First-principles data

Crystal, Space group, System, Functional, Remark, Result
A-type La₂O₃, -, "F_O center, at the O site with 6 La neighbors (average distance 2.73 Å), spin moment 0 μB in the +1 charge state and 1 μB in the 0 charge state", HISS, from an extrapolated curve; such values missed their lab check, "ΔE_rel at q = 0, initial geometry q = +1 0.87 eV; Huang–Rhys factor in charge state 0, starting from the geometry of charge state +1 25"
β-Ga2O3, C2/m, "Br on O's site, on the O site with 3 Ga neighbours at a mean 1.91 Å, net spin 0 μB at charge +3 and 1 μB at charge +2", DD-r2SCAN, one charge is never the lowest (negative U); such values missed their lab check, "ΔE_rel at q = +2, initial geometry q = +3 2.96 eV"
low quartz (SiO₂), -, "(Hᵢ + Ge_Si) complex, spin magnetic moments of 0 and 1 μB in charge states +1 and 0, respectively", DFT-r2SCAN, it has rearranged away from the named sites; one charge is never the lowest (negative U); from an extrapolated curve; such values missed their lab check, "ΔE_rel at q = 0, initial geometry q = +1 3.42 eV"
beta-Si₃N₄, -, "(Ti_Si + C_Si) complex, total spin moment of 1 μB in the -1 charge state and 0 μB in the -2 charge state, with a metastable structure in the -1 charge state", HISS, the spin is unsure; a lower electronic state was found; such values missed their lab check, "ΔE_rel at q = -1, initial geometry q = -2 2.37 eV; ΔE_rel at q = -2, initial geometry q = -1 2.41 eV"
C, Fd-3m, "(V_C + Al_C) complex, spin magnetic moments of 2 and 1 μB in charge states -1 and -2, respectively", DD-r2SCAN, such values missed their lab check, "ΔE_rel at q = -1, initial geometry q = -2 0.07 eV; Huang–Rhys factor in charge state -1, starting from the geometry of charge state -2 1.6; effective phonon energy at charge -1, -1/-2 configuration coordinate 46 meV; ΔE_rel at q = -2, initial geometry q = -1 0.13 eV; Huang–Rhys factor in charge state -2, starting from the geometry of charge state -1 2.4; effective phonon energy at charge -2, -1/-2 configuration coordinate 55 meV"
AlN, -, "(Hᵢ + Mg_Al) complex, spin magnetic moments of 1 and 0 μB in charge states +1 and 0, respectively", DD-r2SCAN, from an extrapolated curve; such values missed their lab check, "ΔE_rel at q = +1, initial geometry q = 0 0.71 eV; Huang–Rhys factor in charge state +1, starting from the geometry of charge state 0 12"
o-HfO₂, Pca2₁, "W_Hf center, spin magnetic moments of 1 and 0 μB in charge states -3 and -4, respectively", DFT-HSE06, such values missed their lab check, "ΔE_rel at q = -3, initial geometry q = -4 1.19 eV; Huang–Rhys factor in charge state -3, starting from the geometry of charge state -4 56; effective phonon energy at charge -3, -3/-4 configuration coordinate 17 meV; ΔE_rel at q = -4, initial geometry q = -3 0.98 eV; Huang–Rhys factor in charge state -4, starting from the geometry of charge state -3 48; effective phonon energy at charge -4, -3/-4 configuration coordinate 16 meV"
MgO, Fm-3m, "Zr on Mg's site, net spin 1 μB at charge +1 and 2 μB at charge 0", DD-r2SCAN, such values missed their lab check, "ΔE_rel at q = +1, initial geometry q = 0 1.31 eV; Huang–Rhys factor in charge state +1, starting from the geometry of charge state 0 16; effective phonon energy at charge +1, +1/0 configuration coordinate 78 meV; ΔE_rel at q = 0, initial geometry q = +1 1.31 eV; Huang–Rhys factor in charge state 0, starting from the geometry of charge state +1 16; effective phonon energy at charge 0, +1/0 configuration coordinate 77 meV"
rutile (TiO₂), -, "Co_Ti center, spin magnetic moments of 2 and 1 μB in charge states +1 and 0, respectively", HISS, one charge is never the lowest (negative U); the same atoms are lower as another defect; a lower electronic state was found; depends on the cell's size; from an extrapolated curve; such values missed their lab check, "ΔE_rel at q = +1, initial geometry q = 0 1.97 eV; Huang–Rhys factor in charge state +1, starting from the geometry of charge state 0 57"
GaAs, -, "(V_As + Ga_As) complex, total spin moment of 1 μB in the -2 charge state and 0 μB in the -3 charge state, with a metastable structure in the -2 charge state", HISS, one charge is never the lowest (negative U); the same atoms are lower as another defect; such values missed their lab check, "ΔE_rel at q = -2, initial geometry q = -3 0.21 eV; Huang–Rhys factor in charge state -2, starting from the geometry of charge state -3 14; effective phonon energy at charge -2, -2/-3 configuration coordinate 15 meV; ΔE_rel at q = -3, initial geometry q = -2 0.28 eV; Huang–Rhys factor in charge state -3, starting from the geometry of charge state -2 16; effective phonon energy at charge -3, -2/-3 configuration coordinate 18 meV"
c-BN, -, "Bᵢ center, spin magnetic moments of 0 and 1 μB in charge states +3 and +2, respectively", HISS, one charge is never the lowest (negative U); from an extrapolated curve; such values missed their lab check, "ΔE_rel at q = +2, initial geometry q = +3 2.96 eV"
GaN, -, "(Hᵢ + Sn_Ga) complex, total spin moment of 1 μB in the +1 charge state and 0 μB in the 0 charge state, with a metastable structure in the +1 charge state", HISS, one charge is never the lowest (negative U); such values missed their lab check, "ΔE_rel at q = +1, initial geometry q = 0 0.93 eV; Huang–Rhys factor in charge state +1, starting from the geometry of charge state 0 21; effective phonon energy at charge +1, +1/0 configuration coordinate 39 meV; ΔE_rel at q = 0, initial geometry q = +1 1.29 eV; Huang–Rhys factor in charge state 0, starting from the geometry of charge state +1 24; effective phonon energy at charge 0, +1/0 configuration coordinate 51 meV"